With r²SCAN ΔSCF on r²SCAN+rVV10 geometries, we obtain for an F atom (in F3S; bonded to S; one of 3 alike) of reacted SF6 (split into F3S (on N) and 3 × F (on Al)) on clean AlN(10-10) (at a coverage of 1.08/nm²) (remark: not checked against measurements; other products may be lower) an initial-state contribution to the F 1s core-level shift relative to F bonded to S in gas-phase SF6 of 1.77 eV.
With r²SCAN ΔSCF on r²SCAN+rVV10 geometries, we obtain for an F atom (in F5Mo; bonded to Mo; 2.1 Å above the adsorbate-free surface's top heavy atom; one of 4 alike) of reacted MoF6 (split into F5H2MoN (with NH2 from the slab, with no bond to the surface) and F (on Si)) on β-Si3N4(0001) (6.0 NH2/nm², 6.0 NH/nm²) (at a coverage of 0.67/nm²) (remark: not checked against measurements; other products may be lower) an initial-state contribution to the F 1s core-level shift relative to F bonded to Mo in gas-phase MoF6 of -2.81 eV.
Calculations on an F atom (bonded to Xe, and to Al of the surface) of intact adsorbed XeF2 on amorphous Al2O3 with 7.2 F atoms/nm² (at a coverage of 0.90/nm²) with r²SCAN ΔSCF on r²SCAN+rVV10 geometries (remark: not checked against measurements; one small patch, and a learned potential made the glass; the surface is metastable, as it has a lower form; at best metastable, as a reacted form is lower) yield an initial-state contribution to the F 1s core-level shift relative to F bonded to Xe in gas-phase XeF2 of 2.17 eV.
Calculations on an F atom (in F5Mo; bonded to Mo, and to Ti of the surface; one of 4 alike) of the adsorbed product of the step MoF6 → MoF5* + F* on clean TiN(100) (at a coverage of 0.86/nm²) with r²SCAN ΔSCF on r²SCAN+rVV10 geometries (remark: not checked against measurements; the program warned about the relaxation's electronic state; may be in another magnetic state; the product may have lower forms) yield a F 1s initial-state shift vs. Mo-bound F in MoF6(g), adsorbate-free surface work function added of -3.42 eV.